Simulation summary

With HSEsol, we obtain for rhombohedral In4S8Sn in No. 160 a net magnetic moment of 0.0 μB per atom.
With r²SCAN+rVV10, we obtain for cubic AgCdSb(210) in No. 216 a surface energy of 0.7 J/m².
Calculations on rhombohedral AsCuSSi(0001) in No. 160 with r²SCAN+rVV10 (remark: may be polar) yield a surface energy of 0.6 J/m².
Calculations on orthorhombic B3V2 in No. 63 with phonons alone in r²SCAN, at 300 K yield a mean free path of electrons at 300 K in r2SCAN of 8.6 nm.
With r²SCAN+rVV10, we obtain for triclinic ClHOSn in No. 2 a net magnetic moment of 0.0 μB per atom.
Calculations on orthorhombic ordered In2Se0.5S2.5(021) in No. 59 with r²SCAN+rVV10 yield an ionization potential of 6.4 eV.
With Boltzmann equation in PBEsol, we obtain for cubic ordered Mg0.75Zn0.25Se in No. 215 (temperature: 300) a mean lattice thermal conductivity at 300 K by the Boltzmann equation in PBEsol of 12.44 W/(m K), a lattice thermal conductivity in its worst direction at 300 K by the Boltzmann equation in PBEsol of 12.44 W/(m K), a ratio of the best direction's lattice thermal conductivity to the worst's at 300 K by the Boltzmann equation in PBEsol of 1.00, a mean width of the phonons, as a share of their frequency, at 300 K by the Boltzmann equation in PBEsol of 0.91 % and a share of the lattice thermal conductivity that is tunnelling between modes at 300 K by the Boltzmann equation in PBEsol of 1.24 %.
Calculations on cubic ReSi in No. 198 with the Boltzmann equation for a metal (on r²SCAN's electron-phonon coupling, with PBEsol's spin-orbit correction) yield a mean free path of electrons at 300 K in r2SCAN, with any correction for spin-orbit coupling of 1.6 nm, a phonon-limited resistivity at 300 K in r2SCAN, with any correction for spin-orbit coupling of 97.33 μΩ cm, a resistivity at 300 K of a square wire 8 nm wide in r2SCAN, with any correction for spin-orbit coupling of 113.3 μΩ cm, a Drude lifetime of the electrons at 300 K of 4.58 fs, a ratio of the highest to the lowest resistivity by direction in r2SCAN, with any correction for spin-orbit coupling of 1.00 and a phonon-limited resistivity at 300 K along the best direction in r2SCAN, with any correction for spin-orbit coupling of 97.33 μΩ cm.